{"compound": "Si(100)-(2×1), with one H on each dimer atom", "system": "band of the symmetric C-H stretch of CH3 bonded to C (one mode per cell) at the reacting site after the step Si-H* + Hf(NEtMe)4 → Si-NEtMe* + HfH(NEtMe)3, 1.2 nm² cell", "method": "rev-vdW-DF2", "remark": "the product may have lower forms", "harmonic frequency ω [cm-1]": 2940}
{"compound": "gas-phase dissociative electron attachment e⁻ + SiH2(OEt) → SiH2 + OEt⁻", "method": "CCSD(T)//ωB97X-D3(BJ)", "remark": "not checked against measurements", "thermochemical threshold E_th(0 K) [eV]": 2.07}
{"compound": "amorphous Si3N4 with 4.3 NH2 and 4.3 NH per nm²", "system": "etch step (*N)3Si(NH2) + HF(g) + HF(g) → (*N)2SiF(NH2) + *NH + HF(g) (HF breaking the Si-N back bond, with a second HF as the proton's relay), starting geometry around one Si atom: Si-N bonds of 1.73, 1.73, 1.79 and 1.79 Å, in a cell of 1.16 nm²", "method": "RPBE//r2SCAN+rVV10", "remark": "not checked against measurements; its edge-sharing tetrahedra may be unusually reactive; one patch of a glass that a learned potential made; one site of one small amorphous model; the surface is metastable, as it has a lower form", "energy change of reaction, separated reactants to products after desorption [eV]": -1.51, "final-state energy before desorption, relative to the separated reactants [eV]": -1.94, "energy to desorb the gaseous product [eV]": 0.43}
{"compound": "a-SiO2 with a surface OH coverage of 4.1 per nm²", "system": "tetrakis(dimethylamido)zirconium adsorbed on a full inhibitor layer of bis(dimethylamino)dimethylsilane (bound by SiMe2(NMe2)2 + H* → SiC4H12N* + C2H7N; 2.1 per nm²), less one molecule per cell,, in-plane cell area 1.45 nm², pressure of the gas 10 Pa", "method": "transition-state theory on rev-vdW-DF2//r2SCAN+rVV10", "remark": "not checked against measurements; one patch of a glass that a learned potential made; the reference layer relaxed to a lower form; the slab has a lower form; with estimated vibrations", "base-10 logarithm of the equilibrium fractional coverage of the intact adsorbate at 250 °C, without reactions": -9.3}
{"compound": "a-Ga-Zn-O (cation ratio Ga:Zn = 1:5)", "system": "O atom (bonded to 1 Ga and 2 Zn; 3.45 Å from the defect) at an O vacancy holding one H (charge +1; as H on metal; the missing O was bonded to 4 Zn; nearest metals Zn at 1.7 Å, Zn at 2.1 Å, Zn at 2.7 Å, Zn at 2.7 Å and Ga at 3.2 Å)", "method": "HSE06 on r2SCAN geometries", "remark": "such values missed their lab check; a learned potential made the glass", "¹⁷O quadrupolar coupling constant C_Q [MHz]": 4.97}
{"compound": "AlI on the Al/Ni-terminated (110) surface of NiAl", "method": "detailed balance with unit sticking on optB88-vdW//rev-vdW-DF2", "remark": "the same calculation in rev-vdW-DF2 missed its lab check on binding energies", "log10 of the thermal desorption rate constant k_des in s⁻¹ at 200 °C": -8.1, "log10 of the thermal desorption rate constant k_des in s⁻¹ at 300 °C": -3.9, "log10 of the thermal desorption rate constant k_des in s⁻¹ at 400 °C": -0.9}
{"compound": "amorphous In-Ga-Zn-O (In:Ga:Zn = 3:1:1)", "system": "In atom (neighbours O at 2.02, 2.11, 2.13, 2.17 and 2.45 Å; nearest metal In at 3.24 Å; 4.25 Å from the defect) at an O vacancy (charge +1; the missing O was bonded to 2 In and 1 Ga; nearest metals Ga at 1.9 Å, In at 2.2 Å, In at 2.6 Å, In at 3.5 Å and In at 3.7 Å)", "method": "LAK on r2SCAN geometries", "remark": "a learned potential made the glass; it may ionize in a larger cell; this form is never the stable one in HSE06", "l = 0 component of the spin population in the atom's PAW augmentation sphere [electrons]": 0.012, "p component of the local spin magnetization in the PAW sphere [electrons]": 0.005, "d-projected spin population within the atomic PAW sphere [electrons]": 0.001}
{"compound": "a-InGaZnO4 at a low density of 5.53 g/cm³", "system": "Zn atom (bonded to 3 O; 3.13 Å from the defect) at an O vacancy (charge +2; the missing O was bonded to 1 Ga and 3 Zn; nearest metals Ga at 2.3 Å, Zn at 2.6 Å, Zn at 3.1 Å, Zn at 3.5 Å and Ga at 3.6 Å)", "method": "DFT (r2SCAN)", "remark": "not checked against measurements; a learned potential made the glass; without the cell's charged background, about 0.2 eV higher per unit of positive charge; with the core hole its sign may differ", "initial-state Zn 1s core-level binding energy shift relative to the Zn average in the defect-free film [eV]": 0.86, "initial-state Zn 1s core-level binding energy shift relative to the same atom in the defect-free structure [eV]": -0.25}
{"compound": "surface reaction SiH4(ads) + Cl(ads) → SiH3(ads) + HCl(ads) on Si-terminated hexagonal MoSi2(10-11)", "method": "r2SCAN+rVV10//rev-vdW-DF2", "remark": "the same calculation in rev-vdW-DF2 missed its lab check", "E_act vs. separately adsorbed reactants [eV]": 1.82}
{"compound": "N vacancy near the interface of SiO2 on Si3N4", "system": "z = 1.8 Å into a-Si3N4 (z = 0 at interface 1), bonding neighbors: 3 Si", "method": "DFT (r2SCAN)", "remark": "one site in one model; the defect moves or rebonds away from this site; the same calculation in HSE06 missed its lab check", "effective correlation energy U_eff at charge state 0 [eV]": -0.02}
{"compound": "Co substituting for Al at the (211) twin boundary in θ-CuAl2", "system": "GB solute coverage = 1.36 atoms nm⁻²", "method": "LDA + Landauer transport", "remark": "the same calculation in r2SCAN missed its lab check on pure metals' clean boundaries; may include another fault beside the boundary; what a magnetic solute adds depends strongly on the functional; the functionals differ on the solute's moment; may not be converged; its magnetic state is unsure", "impurity-induced excess boundary resistance (resistance × area) [fΩ m²]": 0.176, "resistance-area product [fΩ m²]": 1.03, "mean electron reflectivity [%]": 50.6, "ballistic Landauer conductance per unit area [×10¹⁵ S/m²]": 0.4938}
{"compound": "amorphous Al2O3 with 7.2 OH per nm²", "system": "O atom (in C2H4O; bonded to C, and to 2 Al of the surface) of reacted MeCHO (bonded to the surface, from which H2O came loose), coverage 0.90 per nm²", "method": "r2SCAN on r2SCAN+rVV10 geometries", "remark": "one small patch, and a learned potential made the glass; the surface is metastable, as it has a lower form; other products may be lower", "net Bader charge of the oxygen atom in the ground state [e]": -1.41, "atoms-in-molecules (AIM) charge on O with the core vacancy present and its charge counted [e]": -0.82, "Bader electrons gained by the adsorbate upon core-hole creation (overestimates the charge transfer)": 0.26}
{"compound": "Ru adatom on the Si-terminated RuSi(111) surface (CsCl structure)", "system": "bulk-truncated surface, most stable termination", "method": "DFT-PBEsol", "remark": "not checked against measurements; this ideal face wouldn't be stable in equilibrium", "effective formation energy at 300 °C relative to the stoichiometric bulk crystal [eV]": 1.19}
{"compound": "a-In-Ga-O (cation ratio In:Ga = 1:5)", "system": "Ga atom (neighbours O at 1.87, 1.91, 2.00 and 2.09 Å; H at 1.59 Å; nearest metal Ga at 3.01 Å; 1.59 Å from the defect) at an O vacancy holding two H (charge 0; as two H on metals; the missing O was bonded to 1 In and 3 Ga; nearest metals Ga at 2.1 Å, Ga at 2.1 Å, In at 2.3 Å, Ga at 2.8 Å and In at 3.5 Å)", "method": "HSE06 ΔSCF on r2SCAN geometries", "remark": "not checked against measurements; a learned potential made the glass", "Ga 2p core-level shift (CLS) from the mean Ga binding energy in the pristine film [eV]": -0.51}
{"compound": "a single Zr adatom on graphene", "method": "r2SCAN+rVV10", "shortest interatomic distance to C at the equilibrium adsorption site (lowest in energy) [Å]": 2.47, "Δz from the clean surface's topmost atom, at the most stable binding site [Å]": 1.99, "Bader charge at the most stable site [e]": 0.86, "absolute Hirshfeld spin moment of the adatom at its most stable site [μB]": 2.44}
{"compound": "oxygen vacancy defect in an amorphous ZrO2 capacitor with top and bottom TiN(001) electrodes and 5.2 more oxygen atoms per nm²", "system": "in the a-ZrO2 dielectric, 9.6 Å from the terminating plane of the electrode at interface 2, first shell of 3 Zr, density per area 8.6×10¹³ cm⁻²", "method": "hybrid DFT (HSE06)", "remark": "one site in one model; only metastable here", "charge state at the electrode Fermi level [e]": 1, "Bader electrons gained by the electrode from the defect": 0.33, "shortest cross-vacancy Zr-Zr distance [Å]": 3.47}
{"compound": "intermediate in the aqueous cleavage of the Si-C bond of Si(CH2SiH3)(OH)2-CH2SiH3 (a cluster model of SiC or SiCO) by HF2⁻", "system": "3 further explicit waters, etchant at 1 mol/L, associative path; at this point: adduct", "method": "B3LYP-D4/C-PCM", "silicon–carbon separation along the bond to the leaving group [Å]": 1.888, "Si–F distance to the incoming group [Å]": 1.778, "new bond–leaving group bond angle [deg]": 91}
{"compound": "Cl-terminated Ge(111)", "system": "reaction GeH4(g) + Cl* → H* + GeH3Cl(g) (exchange with a surface group; the two bonds swap partners) at a surface Ge atom, surface cell area 1.25 nm²", "method": "HSE06-D3(BJ)//r2SCAN+rVV10 with a ωB97M-V cluster correction", "remark": "not checked against measurements", "barrier height referenced to the adsorbed state [eV]": 2.02, "relative energy of the transition state (zero = separated reactants) [eV]": 1.85, "E_a,rev (from adsorbed products) [eV]": 2.15, "overall energy barrier including desorption (largest rise from any state to a later one) [eV]": 2.02}
{"compound": "La-doped wurtzite AlN with La on 8.33% of cation sites", "system": "stress-free, single Al44La4N48 special quasirandom structure, collective polarization reversal through the hexagonal-BN-like intermediate", "method": "DFT (LDA)", "remark": "the same calculation in r2SCAN+rVV10 missed its lab check; real films switch at far lower fields", "intrinsic coercive field for forward switching, from the steepest slope of the energy path [MV/cm]": 28.5, "intrinsic coercive field for backward switching, from the steepest slope of the energy path [MV/cm]": 28.0}
{"compound": "dissociation of adsorbed H2 into 2 adsorbed H atoms on Rh(111) at a H precoverage of 13.9 nm⁻²", "system": "1.01 nm² surface supercell", "method": "rev-vdW-DF2", "remark": "not checked against measurements", "energy change of the surface reaction, each species adsorbed on its own [eV]": -0.75}
{"compound": "surface reaction SiHF2* → SiHF* + F* on the Si-terminated PtSi(011) surface (axes b < a < c)", "method": "rev-vdW-DF2", "r(Si···F) of the scissile bond in the transition structure [Å]": 2.29, "magnitude of the imaginary vibrational wavenumber at the saddle point, slab kept rigid [cm-1]": 96, "net charge on the adsorbate at the saddle point (Bader partitioning) [e]": -0.22, "zero-point vibrational energy correction to the forward reaction barrier [eV]": -0.04}
{"compound": "adsorbed Mo(CO)6 on a bare β-Ga2O3 (010) surface", "system": "molecular adsorption, coverage 0.73 nm⁻²", "method": "r2SCAN+rVV10", "remark": "the surface is metastable, as it has a lower form", "adsorption-induced deformation energy of the surface [eV]": 1.89, "adsorbate contribution to the deformation energy [eV]": 1.88, "interaction energy between the distorted adsorbate and distorted surface [eV]": -5.49, "change in nonlocal dispersion energy on adsorption [eV]": -0.65}
{"compound": "an adlayer of atomic I on Si-terminated TaSi2(10-12)", "system": "1.53 nm² cell", "method": "RPBE//rev-vdW-DF2", "remark": "not checked against measurements; the surface itself rearranges", "adsorbate formation energy averaged over the layer, 7.9 nm⁻², with the chemical potential set by I2(g) [eV]": -0.65}
{"compound": "gas-phase reaction RuO4 + Si(NH2)(OSiH3)3 → RuO3(OSi(OSiH3)3)(NH2)", "system": "second reactant: a molecular model of an amino group on oxide; surface modeled: silicon oxynitride", "method": "ωB97M-V on a saddle from the learned potential OrbMol-v2", "remark": "not checked against measurements; DFT didn't confirm this saddle", "TS electronic energy relative to the isolated reactants (singlet surface, step 1 of 2) [kJ/mol]": 18.8}
{"compound": "TiHBr3* dissociation to TiBr3* + H* on the (110) face of the γ phase of TiAl, Al-terminated", "method": "harmonic transition-state theory on rev-vdW-DF2", "remark": "this method missed its lab check on barriers", "log10(k_f/s⁻¹) at 200 °C": 8.6, "log10(k_f/s⁻¹) at 300 °C": 9.4, "log10(k_f/s⁻¹) at 400 °C": 9.9, "base-10 logarithm of the per-site reverse rate constant in s⁻¹ at 300 °C and unit coverages": 8.3}
{"compound": "O-precovered Ru(0001) (0.25 ML, hcp hollows, 2×2 overlayer)", "system": "reaction Ru(EtCp)2 → Ru(EtCp)* + EtCp* (dissociative adsorption), surface cell area 1.01 nm²", "method": "transition-state theory on rev-vdW-DF2//r2SCAN+rVV10", "remark": "r2SCAN+rVV10 missed its lab check on barriers", "log10[k(100 °C)/s⁻¹], starting from the adsorbed state": -1.0, "log10[k(200 °C)/s⁻¹], starting from the adsorbed state": 2.0, "log10[k(300 °C)/s⁻¹], starting from the adsorbed state": 3.9, "log10[k(400 °C)/s⁻¹], starting from the adsorbed state": 5.2}
{"compound": "monoclinic P21/c HfO2", "system": "coherent with the (001) plane of the polar phase at +1% biaxial strain, in its own most stable orientation", "method": "DFT-PBEsol", "remark": "not checked against measurements", "short lattice constant of the pseudocubic cell [Å]": 5.068, "intermediate pseudocubic lattice parameter [Å]": 5.221, "longest pseudocubic lattice constant [Å]": 5.281}
{"compound": "the reaction BH2F* → BH2* + F* on Mo(110)", "method": "rev-vdW-DF2", "remark": "this method missed its lab check", "activation barrier relative to the adsorbed reactant [eV]": 0.60, "saddle-point energy with respect to the gaseous reactant [eV]": -1.45}
{"compound": "H-covered Si(001)-2×1, with one Sb atom just under the site", "system": "reaction H* + H* → H2(g) (recombinative desorption) at the two atoms of one dimer (Si-H and Si-H), 2.36 nm² cell", "method": "transition-state theory on r2SCAN+rVV10", "remark": "this method missed its lab check on barriers; its electronic state is in doubt", "decadic logarithm of the kinetic constant for passing over the barrier, k in s⁻¹, at 400 °C": -2.2, "decadic logarithm of the kinetic constant for passing over the barrier, k in s⁻¹, at 600 °C": 1.5, "decadic logarithm of the kinetic constant for passing over the barrier, k in s⁻¹, at 800 °C": 3.8, "decadic logarithm of the kinetic constant for passing over the barrier, k in s⁻¹, at 1000 °C": 5.4}
{"compound": "TiN(111) capped by 1 ML O in the next-layer N positions, with one in three O bearing H", "system": "reaction O-[C5H13O2Si]* + Ru(EtCp)2 → O-Ru(EtCp)* + [C5H13O2Si]EtCp (Ru(EtCp)2 = bis(ethylcyclopentadienyl)ruthenium) at a full inhibitor layer of trimethoxy(propyl)silane (bound by Si(nPr)(OMe)3 + H* → SiC5H13O2* + CH4O; 1.8 per nm²), in-plane cell area 1.62 nm², pressure of the gas 10 Pa", "method": "transition-state theory on rev-vdW-DF2//r2SCAN+rVV10", "remark": "not checked against measurements; a surface atom is drawn up, over an unknown barrier; from a constrained structure, not a true saddle; other bonds change too; with estimated vibrations", "log10 k_fwd (k_fwd in s⁻¹, adsorbed reactant) at 250 °C": -45.7}
{"compound": "amorphous silicon oxycarbide with 9% C and no H (modelled as Si42C10O64)", "system": "one Kr atom", "method": "transition-state theory on PBE0-D3(BJ) on r2SCAN+rVV10 geometries", "remark": "not checked against measurements; the glass is a bond-switching model; uncertain by an order of magnitude or more; a real film may be far more permeable", "log10 permeability in mol/(m s Pa) at 200 °C (dilute-gas limit, median of 5 cells)": -28.4, "log10 permeability in mol/(m s Pa) at 400 °C (dilute-gas limit, median of 5 cells)": -24.2, "log10 permeability in mol/(m s Pa) at 900 °C (dilute-gas limit, median of 5 cells)": -19.9}
{"compound": "Ni5Al3 intermetallic", "space_group": "Cmmm, No. 65", "method": "r2SCAN+rVV10//rev-vdW-DF2", "ΔH_f [eV per atom]": -0.6}